Simulation summary

1. baddeleyite (ZrO2), strontium–fluorine complex (SrZr–FO), charge 0, spin 1/2, on the O site with 3 Zr at a mean 2.09 Å, about C1 symmetry, nucleus: Zr with 7 O at 2.05 to 2.25 Å, 3.12 Å from the atom with the most spin: DD-PBE0 on HSE06 geometries (remark: this charge is never the stable one) e²qQ/h (⁹¹Zr) -22.6 MHz, N↑ − N↓ in the atom's Voronoi cell -0.004 electrons